Computed values

LAK on r²SCAN geometries run on amorphous oxide of In and Zn in the atomic ratio 1:5, In atom (neighbours O at 2.09, 2.10, 2.11, 2.17 and 2.21 Å; nearest metal Zn at 2.93 Å; 4.61 Å from the defect) at interstitial H (charge 0; as H on metal; nearest metals Zn at 1.7 Å, Zn at 1.8 Å, Zn at 2.9 Å, Zn at 3.2 Å and Zn at 3.2 Å) (remark: a learned potential made the glass; this form is never the stable one in HSE06) finished: s-orbital spin population in the atom's PAW sphere = -0.001 electrons, p-orbital spin population in the atom's PAW sphere = 0.000 electrons, atomic d spin population ρd within the PAW radius = 0.002 electrons
r²SCAN+rVV10 run on amorphous Al2O3 with 7.2 OH/nm², reaction C2H5O* + H2 → C2H6O + H* at a full inhibitor layer of iodoethane (bound by EtI + H* → C2H5* + HI; 4.5 per nm²), 1.11 nm² cell (remark: this method missed its lab check on layers' densities and losses; a lower path may exist; one patch of a glass that a learned potential made; the slab has a lower form) finished: activation barrier relative to the adsorbed state = 1.66 eV, saddle-point energy relative to the isolated reactants = 1.54 eV
DFT-r2SCAN run on quartz (SiO2) (space group P3221), Os_Si defect, net spin 1 μB at charge +1 and 0 μB at charge 0 (remark: the spin is unsure) finished: offset ΔQ of the potential energy curve minima for charge states +1 and 0 = 3.23 amu^½ Å, maximum ionic displacement between the +1 and 0 charge states = 0.26 angstrom
r²SCAN-D4//PBE0-D3(BJ) run on gas-phase reaction AlFCl2 → AlFCl + Cl (remark: not checked against measurements) finished: bond dissociation enthalpy (BDE) at 298 K = 475.8 kJ/mol
PBE0-D3(BJ) run on gaseous ZnCl2(PMe3) finished: min. d(Zn-Cl) (central atom–ligand) = 2.140 angstrom, largest Zn-Cl separation between central Zn and a ligand Cl = 2.156 angstrom, d_Zn-P (central atom-ligand bond) = 2.386 angstrom, IAO atomic charge at the Zn center = 1.32 e, net Bader charge on the Zn center = 1.02 e
RPBE run on HfO2 (space group P21/c), baddeleyite structure, axes a < b < c, β = 100°, in tension along [010], other stresses relaxed finished: true stress at 1% tensile strain = 2.56 GPa, true stress at 2.5% tensile strain = 6.36 GPa, true stress at 5% tensile strain = 12.5 GPa, true stress at 6.2% tensile strain = 15.1 GPa, true stress at 7.2% tensile strain = 16.4 GPa, true stress at 7.5% tensile strain = 16.6 GPa
DFT-HSE06 run on C-for-O substitution with extra H near the interface of a-SiO2 capping a-InGaZnO4 (model 2), 1.7 Å into the amorphous SiO2 from interface 1 (remark: one site in one model; a metastable level; the passivant doesn't stay bonded at the defect; its depth differs with its charge; this method missed its lab check) finished: trap energy ET − EV for the +2/+1 transition, with respect to the a-InGaZnO4 valence band = 1.06 eV
r²SCAN+rVV10 run on Cu2 cluster on H-terminated Si(110) (one H per top Si atom), unreacted with the surface (remark: this method missed its lab check; rests on an intact structure that is metastable against reacting with the surface) finished: energy of the heaped or upright form less the flat-lying form = 0.36 eV
LAK run on Li2PtSb (space group F-43m), r2SCAN structure finished: areal ballistic conductance for transport normal to the (001) plane = 0.630 ×10¹⁵ S/m², areal ballistic conductance for transport normal to the (110) plane = 0.637 ×10¹⁵ S/m², areal ballistic conductance for transport normal to the (111) plane = 0.662 ×10¹⁵ S/m²
LAK on r²SCAN geometries run on amorphous InGaZnO_x (In/Ga/Zn molar ratio 1/3/6), Ga atom (bonded to 4 O at 1.79 to 1.91 Å), defect-free, quenched sample 3 (remark: such values missed their lab check; a learned potential made the glass) finished: ⁷¹Ga quadrupole coupling C_Q (eQV_zz/h) = -18.4 MHz
r²SCAN+rVV10//rev-vdW-DF2 run on solid Bi(Me)3, molecular crystal, space group P-1, 2 formula units per primitive cell (remark: the same calculation in rev-vdW-DF2 missed its lab check on differences between like compounds; melting and decomposition are ignored) finished: log₁₀[p_vap(-125 °C)/Pa] = -3.4, log₁₀[p_vap(-75 °C)/Pa] = 1.0, log₁₀[p_vap(-25 °C)/Pa] = 3.6, log₁₀[p_vap(25 °C)/Pa] = 5.2, sublimation temperature at 1 Torr vapor pressure = 218 K
HSE06 on r²SCAN geometries run on amorphous InGaZnO4 cooled from the melt at 270 K/ps, O atom (bonded to 3 In and 1 Zn at 2.03 to 2.30 Å), defect-free, quenched sample 3 (remark: such values missed their lab check; a learned potential made the glass) finished: ¹⁷O quadrupole coupling constant (C_Q) = -1.73 MHz
transition-state theory on rev-vdW-DF2//r²SCAN+rVV10 run on NH2/NH-terminated amorphous Si3N4 (4.3 NH2/nm², 4.3 NH/nm²), HfCl4 adsorbed on a full inhibitor layer of butanal (bound by butanal → C4H8O*; 0.9 per nm²), 1.16 nm² cell (remark: not checked against measurements; one patch of a glass that a learned potential made; the slab has a lower form; with estimated vibrations) finished: Arrhenius activation energy of molecular desorption at 250 °C = 1.64 eV, log10 k_des (k_des in s⁻¹) for desorption of the intact molecule at 150 °C = -0.8, log10 k_des (k_des in s⁻¹) for desorption of the intact molecule at 250 °C = 3.0, log10 k_des (k_des in s⁻¹) for desorption of the intact molecule at 350 °C = 5.5
optB88-vdW//rev-vdW-DF2 run on dissociation of adsorbed SiHCl3 into adsorbed SiHCl2 and Cl on Mo(321) (remark: the same calculation in rev-vdW-DF2 missed its lab check; it probably has a faster way to split; the saddle is mainly another motion than the bond's breaking; further bonds break past the saddle) finished: transition-state energy relative to the adsorbed reactant = 0.20 eV, Ea,app (from the gas-phase reactant) = -0.72 eV
DFT-r2SCAN run on GeTe (space group R3m), polar rhombohedral structure, in tension along [10-10], other stresses relaxed finished: minimum phonon frequency over q-points commensurate with a small supercell at a tensile strain of 2.1% (excluding acoustic modes at Γ, imaginary given as negative) = 1.40 THz
DFT-r2SCAN run on near-interface oxygen vacancy in a-HfO2/a-InGaZn4O7, 2.7 Å into the amorphous InGaZn4O7 from interface 1, total charge 0, reaction: the O vacancy + H2 → 2 H on its cations (remark: one path at one site in one model; may include a change elsewhere in the stack; a lower spin state wasn't relaxed; not checked against measurements) finished: ETS − E(site⁰) − E(H2, gas) = 1.82 eV
DFT-r2SCAN run on wurtzite ZnO (space group P63mc), V_O-V_O pair, charge +2 (remark: such values missed their lab check, which had only other elements) finished: Zn 2p binding energy shift relative to defect-free bulk in the initial-state approximation (single atom 1.3 Å from the defect centre) = 2.68 eV, initial-state EB(defective) − EB(pristine) for Zn 2p, averaged over 2 atoms 2.4 Å from the defect center = 1.71 eV, Zn 2p binding energy shift relative to defect-free bulk in the initial-state approximation (single atom 2.9 Å from the defect centre) = 1.90 eV, Zn 2p binding energy shift relative to defect-free bulk in the initial-state approximation (single atom 3.0 Å from the defect centre) = 1.66 eV, Zn 2p binding energy shift relative to defect-free bulk in the initial-state approximation (single atom 3.4 Å from the defect centre) = 1.71 eV, Zn 2p binding energy shift relative to defect-free bulk in the initial-state approximation (single atom 3.9 Å from the defect centre) = 1.84 eV
PBE0-D3(BJ)//ωB97X-D3(BJ) run on electron-impact dissociative attachment of CFClI gas forming CFCl and I⁻ (remark: not checked against measurements) finished: thermochemical onset at 0 K = -1.44 eV
r²SCAN+rVV10 with PBEsol's Born charges and ε∞ run on SrZrO3 in its perovskite form, (001) film at +1% biaxial strain, space group Pnma, pseudocubic axes a ≤ b, single domain at 0 K and fixed strain (remark: not checked against measurements) finished: mean static relative permittivity = 37.0, static relative permittivity along the film normal = 33.7, static relative permittivity along the a axis = 38.7, static dielectric tensor component εbb = 38.7, c-axis static dielectric constant = 33.7
HISS run on A-type La2O3, Zn_La defect, net spin 2 μB at charge +1 and 1 μB at charge 0 (remark: the same atoms are lower as another defect; the host also self-traps holes; such barriers missed their lab check, and real ones can be far lower) finished: nonradiative hole capture barrier in the Marcus approximation, charge state 0 before capture = 0.00 eV
DFT-r2SCAN run on NbSi2 (space group P6222), free-standing 0.22 nm thick (0001) film, 1 atomic layer, in a competing spin state with moments of up to 1.39 μB that sum to 1.35 μB (remark: magnetic here, unlike the bulk, perhaps spuriously) finished: energy per 3-atom cell above the magnetic state with local moments of up to 1.24 μB totaling 1.2 μB = 0.002 eV
PBEsol + Boltzmann transport run on one sulfur atom per cell adsorbed on CsCl-type RhAl(110), 100 Å² surface cell (remark: the same calculation in r2SCAN missed its lab check on pure metals; a wider cell would probably scatter more) finished: diffuse scattering fraction 1 - p (0 for specular scattering) = 0.311, (ρ_film − ρ0)·t/2 for a thick film with two identical surfaces, averaged over current directions = 8.61 μΩ cm nm, one surface's contribution to (ρ − ρ0)d in a thick film with current along [001] = 9.67 μΩ cm nm, one surface's contribution to (ρ − ρ0)d in a thick film with current along [1-10] = 7.52 μΩ cm nm, defect cross-section for diffuse scattering = 21.0 Å², resistivity-thickness product increment from surface defects, per unit areal density (1 nm⁻²), referenced to the clean surface = 5.81 μΩ cm nm
r²SCAN+rVV10 run on Y,Ga-codoped t-Hf0.5Zr0.5O2 (P42/nmc) with 6.25% Y and 6.25% Ga on the cation sublattice and 3.12% of O sites vacant for charge compensation, stress-free, one quasi-random Hf14Zr14Y2Ga2O62 cell (remark: the tetragonal cell is distorted, and is tetragonal only on average; the cell is held, and may deform if free) finished: mean Born effective charge on Y atoms = 3.96 e, mean Born effective charge on Hf atoms = 5.20 e, mean Born effective charge on Zr atoms = 5.31 e, mean Born effective charge on Ga atoms = 3.27 e, mean Born effective charge on O atoms = -2.61 e
ωB97M-V//ωB97X-D3(BJ) run on gaseous MgCl(OSiMe3), name: chloro(trimethylsiloxo)magnesium finished: proportion of C 2p character in the vertically ionised molecular orbital = 50 %, proportion of O 2p character in the vertically ionised molecular orbital = 33 %, proportion of Si 3p character in the vertically ionised molecular orbital = 5 %, proportion of H 1s character in the vertically ionised molecular orbital = 5 %, r.m.s. radius of the orbital that loses an electron on vertical ionisation = 1.9 angstrom
DFT-r2SCAN run on bixbyite In2O3, Fe_In defect, S6-symmetric In site, charge +2, 3 unpaired electrons finished: Fe–O distance to the 6 nearest O neighbors = 1.91 angstrom, longitudinal force constant ΦL(Fe–O) for the 6 O atoms nearest to Fe = 3.2 eV/Å²
DFT-r2SCAN run on MoP (space group P-6m2), free-standing 0.48 nm diameter [0001] nanowire, 4 atoms per repeat, as Mo2P2, 300 K, current along the wire (remark: not checked against measurements; partly reconstructed from the ideal cut) finished: ballistic conductance Gb with EF shifted by -0.2 eV = 0.131 G₀, ballistic conductance Gb with EF shifted by -0.1 eV = 0.0029 G₀, ballistic conductance Gb with EF shifted by +0.1 eV = 0.0014 G₀, ballistic conductance Gb with EF shifted by +0.2 eV = 0.0656 G₀
r²SCAN+rVV10 run on indium-doped GaN, hexagonal BN-like polymorph with planarity enforced, 33.3% cation-site doping, clamped to the wurtzite phase's (0001) plane at -3% biaxial strain, one quasi-random Ga32In16N48 cell finished: mean Bader charge on Ga atoms = 1.61 e, mean Bader charge on In atoms = 1.60 e, mean Bader charge on N atoms = -1.61 e
r²SCAN+rVV10 run on perovskite CaTiO3 with 2 Hf for Ti in 8 formula units, one quasi-random cell, stress-free, space group P21 (remark: not checked against measurements) finished: CN_eff(Hf) = 6, largest deviation of Hf from its ideal lattice site = 0.01 angstrom, mean bond distance around Ti = 1.956 angstrom, shortest nearest-neighbour bond length at Ti sites = 1.868 angstrom, CN_eff(Ti) = 5.8, largest deviation of Ti from its ideal lattice site = 0.09 angstrom
rev-vdW-DF2 run on ZnF2(ads) on Ir(111) (remark: this method missed its lab check) finished: binding energy to the surface (negative if bound) = -1.35 eV, ΔEf (vs. Zn(s), HF(g), H2(g)) = -0.93 eV
r²SCAN-D4//ωB97X-D3(BJ) run on gas-phase dissociative electron attachment e⁻ + WOCl4(OMe2) → WCl4(OMe2)⁻ + O (remark: not checked against measurements) finished: thermochemical onset at 0 K = 4.54 eV
PBE0-D3(BJ) run on gas-phase reaction SiMe3(NH2) → SiMe3 + NH2 finished: Si-N bond length to the leaving ligand in the reactant = 1.732 angstrom, total Wiberg-Mayer bond order to the dissociating ligand = 0.88, relaxed bond force constant k_relaxed for the bond that dissociates = 368 N/m, q_Bader(leaving ligand) in the reactant = -0.79 e, unrelaxed electronic dissociation energy = 453 kJ/mol
DFT-PBEsol run on Co at the Σ9 (114)[1-10] symmetric tilt grain boundary in bcc W, one solute atom per 0.85 nm² (remark: only its sign in r2SCAN was checked against measurements) finished: solute-induced change in the work of separation per solute atom in the Rice-Wang model, lowest-energy site on either fracture surface (negative = embrittling) = 0.00 eV